Simulation summary

1. ZrTi<sub>2</sub>Fe<sub>2</sub>Cu (I4mm, #107): PET-OMat-S (machine-learned potential) volume 14.5 Å³/atom
2. Mg2Nb2O7 (C2/m): PBEsol volume 13.5 Å³/atom